Calculated properties

- dissociation of adsorbed Si3H8 into adsorbed SiH3SiH2SiH2 and H on Ni/Si-terminated NiSi(111) with 6.9 preadsorbed Cl atoms per nm², 1.16 nm² cell: harmonic transition-state theory on optB88-vdW//rev-vdW-DF2 (remark: the same calculation in rev-vdW-DF2 missed its lab check on clean surfaces' barriers; any barrier to entering the layer is left out) log₁₀ of the reaction probability per gas-surface collision at 300 °C, without blocking by the layer -3.6
- Al2O3 on In0.5Ga0.5As(001) with cation termination, As atom (bonded to 1 Ga at 2.52 Å and 2 In at 2.59 to 2.63 Å; 2.7 Å from the defect's centre; 1.9 Å into the In0.5Ga0.5As from the interface) at a Ga dangling bond (backed by two As and one O) with Si in place of the Ga (charge 0; 0.2 Å into the In0.5Ga0.5As from the interface) in a stack: r2SCAN ΔSCF on HSE06 geometries (remark: atoms' shifts narrowly missed their lab check; one small model of the interface; the alloy is an ordered stand-in) As 3d core-level shift relative to the same atom in the defect-free structure -0.10 eV
- uncovered (111) face of aluminum, C atom (in CO; bonded to O, and to 3 Al of the surface) of the adsorbed product of the step Co(C5H5)(CO)* → Co(C5H5)* + CO* (earlier: CoCp(CO)2 dissociates at its bond to CO), coverage 0.91 per nm²: PBEsol ΔSCF on r2SCAN+rVV10 geometries (remark: not checked against measurements; the product may have lower forms) C 1s binding energy shift vs. C bound to O and Co in gaseous CpCo(CO)2 (adsorbate-free surface's work function added) -4.06 eV
- the aqueous cleavage of the Si-O bond of Si-OH at a corner of the cube Si8O12, whose other corners bear H (a cluster model of SiO2) by OH⁻, 3 further explicit waters, etchant at 1 mol/L, associative path: ωB97M-V/SMD//B3LYP-D4 (remark: this method missed its lab check; the change with temperature is unreliable) largest free energy barrier at 80 °C measured from the reactants or any preceding minimum 66.3 kJ/mol, log₁₀(k_TST/s⁻¹) per bond (80 °C, [etchant] = 1 M) 3.1
- polar orthorhombic (Pca21) ZrO2 with Y on 6.25% of the cation sites and Mo on 3.12% of the cation sites, stress-free, one quasi-random Zr29Y2MoO64 cell, uniform polarization reversal with the polar and spacer layers swapping roles: DFT-LDA (remark: the same calculation in r2SCAN+rVV10 missed its lab check; real films switch at far lower fields) ideal coercive field from the steepest point of the switching energy profile, forward 8.4 MV/cm, intrinsic coercive field from max. dE/dP along the path, backward switching 8.5 MV/cm
- a-Al3O3N, reaction Al-N + HCl → Al-Cl + H-N of one molecule with one Al-N bond, at one 1.97 Å bond picked for a low transition state and for a low product, with the attacked Al bonded to 2 O and 2 N, and the leaving N to 4 Al at angles of 106°, 113° and 117° to the bond, in the product: r2SCAN+rVV10 (remark: a learned potential made the glass; other bonds change too; the molecule falls apart with no barrier) Al–N distance (attacked atom to leaving atom) 4.26 Å, distance of the molecule's chlorine atom from the attacked aluminum atom 2.24 Å, distance of the transferred hydrogen atom from the molecule's chlorine atom 3.72 Å, interatomic distance between the departing N and the migrating H 1.04 Å
- InGaZnO4 (R3m) with As on 11.1% of the Zn sites (1.4×10²¹ cm⁻³), crystal with Ga and Zn in separate layers, periodic array of neutral dopants, at the undoped r2SCAN lattice, site symmetry 1, no spin-orbit coupling: TASK on r2SCAN geometries (remark: not checked against measurements; another form is close in energy, and other methods may prefer it) computed center of gravity of the in-gap impurity band relative to the valence-band maximum 0.84 eV, computed in-gap impurity band minimum (energy above the VBM) 0.67 eV, computed in-gap impurity band maximum above the valence band edge 0.89 eV, degree of filling of the impurity band in the forbidden gap 100 %, As site-projected character of the impurity band (IB) within the bandgap 19 %, degree of localisation of the in-gap impurity band on the atoms neighbouring As 62 %
- amorphous oxide of In and Ga in the atomic ratio 1:2, O atom (bonded to 1 In and 2 Ga; to 2 In and 1 Ga without the defect; 1.54 Å from the defect) at an O vacancy (charge +2; the missing O was bonded to 3 Ga; nearest metals Ga at 2.1 Å, Ga at 2.4 Å, Ga at 2.5 Å, In at 3.2 Å and Ga at 3.3 Å): r2SCAN meta-GGA (remark: not checked against measurements; a learned potential made the glass; without the cell's charged background, about 0.2 eV higher per unit of positive charge; with the core hole its sign may differ) initial-state O 1s core-level binding energy shift relative to the O average in the defect-free film 0.26 eV, initial-state ΔBE(O 1s) vs. the same atom without the defect 0.54 eV
- free-standing 1T-ZrS2 monolayer with Fe at the Zr site: HSE06 hybrid DFT (remark: a hybrid suits the metal reservoir poorly; not checked against measurements) formation energy when neutral (from bcc Fe and hcp Zr) 5.20 eV
- gas-phase ligand-exchange TS for SiH2I2 + In(CH3)3 → SiHI2CH3 + InH(CH3)2, singlet path: ωB97X-D3(BJ) imag. freq. (abs. value) 119 1/cm, length of the extra silicon-indium bond connecting the two reaction partners 2.82 Å, Mayer bond order for the additional inter-reactant Si-In bond 0.23, Hirshfeld charge of the first reactant fragment -0.22 e
- wurtzite aluminium nitride (P63mc), substitutional lithium on the aluminum site complexed with substitutional germanium on the aluminum site (Li_Al–Ge_Al), charge 0, spin 1/2, about Cs symmetry, nucleus: Li with 4 N at 1.94 to 2.33 Å, part of the defect, 2.33 Å from the atom with the most spin: DD-PBE0 on HSE06 geometries ⁷Li isotropic hyperfine coupling constant -6.96 MHz, anisotropic ⁷Li hyperfine constant b (A∥ = a + 2b) 2.84 MHz, e²qQ/h for ⁷Li -0.40 MHz, site spin magnetisation (Voronoi-cell integration) 0.024 electrons
- a-In–Ga–Zn–O with cation ratio In:Ga:Zn = 4:1:1, In atom (bonded to 6 O; 3.29 Å from the defect) at an O vacancy with one H 4.1 Å away (charge -1; as H on metal; the missing O was bonded to 3 In and 1 Ga; the metals nearest to the vacant site are In at 1.6 Å, In at 1.7 Å, In at 2.5 Å, In at 3.3 Å and In at 3.4 Å): r2SCAN meta-GGA (remark: not checked against measurements; a learned potential made the glass; it may ionize in a larger cell; metals trap two of the electrons, and in HSE06 such forms are almost never as stable as charge +1; without the cell's charged background, about 0.2 eV higher per unit of positive charge; with the core hole its sign may differ) initial-state In 1s core-level binding energy shift relative to the In average in the defect-free film 0.03 eV, initial-state ΔBE(In 1s) vs. the same atom without the defect -0.40 eV
- β-gallia (C2/m), substitutional zinc on the gallium site complexed with substitutional silicon on the gallium site (Zn_Ga–Si_Ga), charge +1, spin 1/2, on the Ga site with 4 O at a mean 1.84 Å and the Ga site with 4 O at a mean 1.84 Å, about C1 symmetry, nucleus: Ga with 4 O at 1.81 to 1.91 Å, 1.91 Å from the atom with the most spin: r2SCAN on HSE06 geometries (remark: the isotropic part lacks core polarization; in a test radical the isotropic part was over 25% off the all-electron value) isotropic hf interaction constant a of ⁶⁹Ga -67.4 MHz, b(⁶⁹Ga) (axial hf term, A∥ = a + 2b) -1.21 MHz
- cleavage of the Mn(CO)3–Cl bond in gas-phase MnCl(CO)3: CCSD(T)//ωB97X-D3(BJ) (remark: not checked against measurements; some of this molecule's thresholds have a large triples correction; spin-contaminated) ΔE_diss(0 K) 4.56 eV
- monoclinic zirconium oxide (P21/c), substitutional tungsten on the zirconium site (W_Zr), charge +1, spin 1/2, about C1 symmetry, nucleus: W with 7 O at 1.91 to 2.24 Å, part of the defect and with the most spin: HSE06 hybrid DFT (remark: transition-metal guests' couplings missed their lab check; much of the isotropic part may be the PAW potential's error; the PAW potential made test molecules' isotropic parts too large; the orbital term is left out, and may be large; the isotropic part lacks core polarization; in a test radical the isotropic part was over 25% off the all-electron value) isotropic hyperfine parameter a for ¹⁸³W -171 MHz
- adsorbed Fe cluster of size n = 6 on Cu(100), unreacted with the surface: RPBE (remark: the same calculation in r2SCAN+rVV10 missed its lab check; rests on an intact structure that is metastable against reacting with the surface) energy of the non-flat (heaped or upright) geometry referenced to the flat-lying geometry 0.09 eV
- transition state of the gas-phase ligand exchange VOCl3 + SiH3N(CH3)2 → VO(N(CH3)2)Cl2 + SiH3Cl, singlet path: ωB97X-D3(BJ) imag. freq. (abs. value) 81 1/cm, Hirshfeld charge of the first reactant fragment -0.09 e
- nitrogen vacancy with an added fluorine atom near the interface of Si3N4 deposited on the polar faces of GaN, 5.1 Å into the amorphous Si3N4 from interface 1, the Ga face, (0001), of GaN against Si3N4: HISS (remark: one site in one model; includes a wider rearrangement of the stack; not checked against measurements) binding energy Eb referenced to an isolated F atom, positive for a bound state, with the defect charge unchanged at +1 1.61 eV, binding energy Eb referenced to an isolated F atom, positive for a bound state, with the defect charge unchanged at 0 1.80 eV, F binding energy Eb (free-atom reference, positive if bound, EF at GaN midgap) 3.91 eV, energy gain on capture of a neutral F atom from vacuum (Fermi level at the GaN conduction-band minimum, positive if exothermic) 1.33 eV
- amorphous oxide of Ga and Zn in the atomic ratio 1:1, Ga atom (neighbours O at 1.82, 1.84, 1.85 and 1.86 Å; nearest metal Ga at 2.80 Å; 2.42 Å from the defect) at interstitial H (charge +1; as a hydroxyl; nearest metals Ga at 2.4 Å, Zn at 2.6 Å, Ga at 2.7 Å, Zn at 2.9 Å and Ga at 3.1 Å): HSE06 on r2SCAN geometries (remark: such values missed their lab check; a learned potential made the glass) ⁷¹Ga quadrupole coupling C_Q (eQV_zz/h) -10.2 MHz, ηQ 0.42
- alpha-phase Al2O3 with a clean exposed (0001) plane, ordered monolayer of the carboxylic acid C7H5F9O2 (R-COOH → RCOO* + H*, R = 1H,1H,2H,2H-perfluorohexyl, H* on a surface anion): r2SCAN+rVV10 on rev-vdW-DF2 geometries (remark: not checked against measurements; a small difference, which magnifies errors; at one density or more, includes a rearrangement of the surface) ΔE_rxn per additional molecule for a coverage change from 2.56 to 3.41 nm⁻² (exothermic if negative) -3.1 eV
- the reaction SiH4* + Br* → SiH3* + HBr* on Si-terminated hexagonal MoSi2(10-11): r2SCAN+rVV10//rev-vdW-DF2 (remark: not checked against measurements; the surface itself rearranges) reaction energy for separately adsorbed reactants and products 0.60 eV
- disilicon dinitride oxide (Si2N2O) (Cmc21), substitutional titanium on the silicon site (Ti_Si), net spin 0 μB at charge 0 and 1 μB at charge -1: r2SCAN meta-GGA (remark: such barriers missed their lab check, and real ones can be far lower) classical electron-capture energy barrier from the crossing of the configuration-coordinate curves, initial charge 0 0.21 eV, Marcus activation energy for electron capture by the defect in charge state 0 0.18 eV
- interstitial W atom located within the sheet of suspended monolayer WSi2N4: HSE06 hybrid DFT (remark: the same atoms are lower as another defect; not checked against measurements) E_f(q = 0), μ_W = μ(bcc W) 10.61 eV
- single O vacancy in the near-interface region of an amorphous SiO2/(-201)-oriented β-Ga2O3 structure, 5.1 Å into the amorphous SiO2 from interface 1, total charge 0, reaction: Si-Si + a free H atom → Si• + H-Si, or a bridge of H: LC-ωPBE + transition-state theory with a kT/h prefactor (remark: one path at one site in one model; not checked against measurements) log10 k_−1 (k_−1 in s⁻¹, reverse step, ZPE-corrected) at 125 °C -1.7, log10 k_−1 (k_−1 in s⁻¹, reverse step, ZPE-corrected) at 400 °C 4.5
- boron phosphide stacked AbA Ba on MoSSe whose Se, Mo and S planes run from the bottom up, sites lettered from the bottom, anions in capitals, strained to a common lattice: DFT-LDA (remark: not checked against measurements) E_VBM − E_vac (top side) -5.341 eV, conduction band edge with respect to the vacuum level above the slab -4.504 eV
- a-In–Ga–Zn–O with cation ratio In:Ga:Zn = 1:4:1, O atom (bonded to 1 In, 1 Ga and 1 Zn; 2.72 Å from the defect) at an O vacancy holding one H (charge +1; as H on metal; the missing O was bonded to 1 In and 2 Ga; nearest metals Ga at 2.0 Å, In at 2.1 Å, Ga at 2.2 Å, Ga at 3.1 Å and In at 3.6 Å): LAK on r2SCAN geometries (remark: such values missed their lab check; a learned potential made the glass) ¹⁷O quadrupole coupling constant (C_Q) 5.42 MHz
- 3C-carborundum, carbon interstitial (C_i), 3C polytype, charge +2, D2d symmetry, local vibrational mode: the 2nd highest of 2, an asymmetric Si-C-Si stretch, degenerate, in a phonon gap: r2SCAN meta-GGA mode kinetic energy fraction on the defect C 0.29, kinetic energy fraction of the mode localized on a Si neighbor at 1.87 Å from the defect C 0.10, kinetic energy fraction of the mode localized on a Si neighbor at 1.88 Å from the defect C 0.10, normalised kinetic energy distribution (KED) weight of the C atom contributing more to the mode out of 2 nearby 0.08, mode kinetic energy fraction on the smaller contributor of 2 nearby C atoms 0.08, angle between ⟨110⟩ and the displacement of the defect C atom 1 °
- wurtzite gallium(III) nitride, nitrogen vacancy defect complexed with substitutional calcium on the gallium site (v_N–Ca_Ga), charge +2: r2SCAN meta-GGA (remark: the vacancy's electrons may be shared out unevenly) QTAIM charge of a single N atom 3.9 Å away from the defect centre -1.58 e
- the reaction Ru(PhEt)(chd)* + O* → Ru(cyclo[CH2CHCHCHCHCH])(PhEt)* + OH* on Ru(10-15) precovered with 5.9 O per nm², 1.69 nm² cell, PhEt: ethylbenzene, chd: 1,3-cyclohexadiene: optB88-vdW//rev-vdW-DF2 (remark: the same calculation in rev-vdW-DF2 missed its lab check on clean surfaces' barriers; the barrier may be far too high, as the path may not begin at the reactant's lowest pose; the layer rearranges into a higher form than its reference, and a lower one may exist; the search may have missed a lower arrangement of the layer; a lower path, on which other bonds change too, may exist; the clean surface was searched harder than the layer; only an estimate, as no saddle converged; the clean surface's cell may differ in width) ΔEa,app (covered − clean), with gas-phase reference states 2.56 eV
- bare Si(111), with adatoms and rest atoms (2×2), C atom (in CH3; bonded to 3 H, and to Si of the surface; one of 2 alike) of reacted InMe3 (split into CH3In (on Si) and 2 × CH3 (on Si)), coverage 0.65 per nm²: HSE06 ΔSCF on r2SCAN+rVV10 geometries (remark: not checked against measurements; the real surface's full reconstruction is left out; other products may be lower) C 1s core-level shift relative to C bonded to 3 H and In in gas-phase InMe3 -0.76 eV
- rhodium monosilicide (RhSi) (P213), (100)-oriented surface, B20 structure, 18.7 Å slab, relaxed in the 1×1 cell, cut between atomic planes 1.43 Å apart, with Rh and Si outermost on both sides, for the Rh atom 0.80 Å below the outermost atom: r2SCAN meta-GGA outward relaxation relative to the bulk-terminated position -0.01 Å, in-plane displacement from the bulk position 0.03 Å, QTAIM atomic charge -0.78 e, shortest rhodium-silicon distance 2.453 Å
- zinc blende ZnS(110), unpassivated, etch step *Zn + *SH + HCl(g) → *Zn-Cl + H2S(g) (HCl turning SH into H2S; once the site has reacted with 1 HCl), 1.22 nm² cell: transition-state theory on ωB97M-V//r2SCAN+rVV10 (remark: not checked against measurements; a barrierless path may exist) log10 of the rate of passing over the activation barrier in s⁻¹ per available site, gas reactant at 1 Torr, 25 °C -3.3, log10 of the rate of passing over the activation barrier in s⁻¹ per available site, gas reactant at 1 Torr, 250 °C -1.0, log10 of the rate of passing over the activation barrier in s⁻¹ per available site, gas reactant at 1 Torr, 600 °C 0.3, log10 of the rate coefficient in s⁻¹ for crossing the activation barrier from the adsorbed state, 25 °C -2.3, log10 of the rate coefficient in s⁻¹ for crossing the activation barrier from the adsorbed state, 250 °C 3.8, log10 of the rate coefficient in s⁻¹ for crossing the activation barrier from the adsorbed state, 600 °C 7.1